{"compound": "double perovskite TiNiLa2O6", "system": "(010) facet, d_slab = 11.1 Å", "method": "DFT (r2SCAN)", "ionization energy [eV]": 5.40}
{"compound": "PbK2SSe", "space_group": "No. 11", "system": "(010) facet, d_slab = 10.8 Å", "method": "DFT (PBEsol)", "ionization energy [eV]": 4.05}
{"compound": "caesium magnesium bromide", "space_group": "No. 194", "system": "(10-10) facet, d_slab = 6.5 Å", "method": "hybrid DFT (HSE06)", "ionization energy [eV]": 6.56}
{"compound": "sodium indium gallium selenide Na2InGaSe4", "space_group": "No. 82", "system": "(100) facet, d_slab = 6.7 Å", "method": "optB88-vdW", "ionization energy [eV]": 5.47}
{"compound": "RbPS3", "space_group": "No. 71", "system": "(110) facet, d_slab = 21.4 Å", "method": "DFT (PBEsol)", "ionization energy [eV]": 5.12}
{"compound": "calcium aluminum silicon nitride", "space_group": "No. 4", "system": "(100) facet, d_slab = 9.8 Å", "method": "DFT (PBEsol)", "ionization energy [eV]": 3.86}
{"compound": "CoAs2O6", "space_group": "P-31m", "system": "(10-11) surface, 9.1 Å film", "method": "HISS", "remark": "not the ground state", "ionization energy [eV]": 9.31}
{"compound": "Sn5S8Se2", "space_group": "No. 12", "system": "atomically thin sheet, 2-layer slab", "method": "r²SCAN+D3(BJ)", "ionization energy [eV]": 6.52}
{"compound": "GaZnNO", "space_group": "No. 26", "system": "(010) facet, d_slab = 5.6 Å", "method": "LAK", "ionization energy [eV]": 6.04}
{"compound": "CaCuBi intermetallic", "system": "(110) slab, approximately 9 Å thick", "method": "DFT (r2SCAN)", "ionization energy [eV]": 3.28}
{"compound": "cesium rubidium gold chloride CsRbAuCl", "space_group": "No. 160", "system": "(11-20) facet, d_slab = 7.2 Å", "method": "DFT (r2SCAN)", "ionization energy [eV]": 4.63}
{"compound": "potassium antimony hexafluoride", "space_group": "No. 225", "system": "(001) facet, d_slab = 4.5 Å", "method": "PBEsol+D3(BJ)", "ionization energy [eV]": 9.12}
{"compound": "HgVO3", "space_group": "P-1", "system": "sheet, 1 layer", "method": "HSE06+D3(BJ)", "ionization energy [eV]": 8.32}
{"compound": "potassium lithium chromium oxide KLiCrO4", "space_group": "No. 82", "system": "(100) facet, d_slab = 8.3 Å", "method": "DFT (PBEsol)", "ionization energy [eV]": 6.83}
{"compound": "Ga2InB2Sb5", "space_group": "No. 160", "system": "(11-20) facet, d_slab = 8.2 Å", "method": "DFT (r2SCAN)", "ionization energy [eV]": 4.73}
{"compound": "Ga2PAs", "system": "(110) slab, approximately 10 Å thick", "method": "HISS", "ionization energy [eV]": 5.39}
{"compound": "Ge5Si", "space_group": "No. 12", "system": "(001) facet, 10.2 Å slab, dangling bonds saturated with H", "method": "HSEsol", "ionization energy [eV]": 5.05}
{"compound": "MgBaAsF", "space_group": "No. 129", "system": "(100) facet, d_slab = 10.9 Å", "method": "DFT (PBEsol)", "ionization energy [eV]": 3.81}
{"compound": "α-thorium chloride", "system": "(100) facet, d_slab = 6.4 Å", "method": "DFT (PBEsol)", "remark": "doubtful: the cells may differ in a second way, such as a distortion that only some of them made, so their differences needn't come from the stated change", "ionization energy [eV]": 8.14}
{"compound": "vanadium molybdenum tantalum oxide VMoTaO6", "space_group": "No. 113", "system": "(100) facet, d_slab = 4.8 Å", "method": "hybrid DFT (HSE06)", "ionization energy [eV]": 6.14}
{"compound": "Al2B2P3Sb", "space_group": "No. 160", "system": "(11-20) facet, d_slab = 3.7 Å", "method": "DFT (PBEsol)", "ionization energy [eV]": 4.98}
{"compound": "lithium azide (LiN3)", "system": "(010) facet, d_slab = 11.5 Å", "method": "optB86b-vdW", "ionization energy [eV]": 6.01}
{"compound": "cesium vanadium sulfide CsVS2", "space_group": "No. 15", "system": "(001) facet, d_slab = 10.3 Å", "method": "DFT (r2SCAN)", "ionization energy [eV]": 4.17}
{"compound": "dimagnesium silicate", "space_group": "No. 70", "system": "(001) facet, d_slab = 13.5 Å", "method": "AM05", "ionization energy [eV]": 6.72}
{"compound": "W2SeTe3", "space_group": "No. 26", "system": "atomically thin sheet, 3-layer slab", "method": "TASK", "remark": "doubtful", "ionization energy [eV]": 3.84}
{"compound": "dicopper oxide", "space_group": "No. 96", "system": "(101) facet, d_slab = 10.5 Å", "method": "hybrid DFT (HSE06)", "remark": "doubtful: the cells may differ in a second way, such as a distortion that only some of them made, so their differences needn't come from the stated change", "ionization energy [eV]": 5.66, "experiment": "Cu2O (Pn-3m): ionisation energy = 5.4 eV"}
{"compound": "cesium strontium zinc sulfide Cs2SrZn2S4", "space_group": "No. 12", "system": "(010) facet, d_slab = 6.1 Å", "method": "DFT (PBEsol)", "ionization energy [eV]": 3.53}
{"compound": "LiPoO2Br", "space_group": "P21/m", "system": "(010) surface, 4.1 Å film", "method": "DFT (r2SCAN)", "ionization energy [eV]": 6.97}
{"compound": "In2SeS", "system": "neutral vacancy on the Se sublattice in a sheet, simulation box of 32 atoms", "method": "EV93", "remark": "doubtful", "ionization energy [eV]": 5.29}
{"compound": "scandium sesquiselenide", "system": "atomically thin sheet", "method": "r²SCAN+rVV10", "ionization energy [eV]": 6.68}
{"compound": "strontium ruthenium iron oxide SrRuFeO6", "space_group": "No. 149", "system": "(11-20) facet, d_slab = 10.1 Å", "method": "r²SCAN+rVV10", "ionization energy [eV]": 5.97}
{"compound": "francium lutetium selenide FrLuSe2", "space_group": "No. 166", "system": "(11-20) facet, d_slab = 6.2 Å", "method": "HSE12s", "ionization energy [eV]": 4.25}